At the r2SCAN level, SiC in Cm shows a unit-cell edge length a of 23.03 Å, a b of 2.999 Å, a length of lattice vector c of 4.353 Å and a β angle of the conventional unit cell of 100.5 °.
At the TM level, Cl<sub>S</sub> (site 2 of 5) in a sheet of S<sub>10</sub>Sn<sub>4</sub>Zr (1-in-20 replacement) (remark: doubtful) shows a net spin magnetisation per cell of 0.333 μ_B and a largest on-site spin moment of 0.042 μ_B.
At the PBEsol level, the (110) facet of InTi<sub>3</sub> in Fm-3m, cubic (film thickness 4.6 Å) (remark: doubtful: the cells may differ in a second way, such as a distortion that only some of them made, so their differences needn't come from the stated change) shows an E<sub>vac</sub> − E<sub>F</sub> of 4.02 eV.
According to r2SCAN+rVV10, FeNTi<sub>3</sub> in Cmcm, orthorhombic has a formation energy from the elements of -0.92 eV per atom.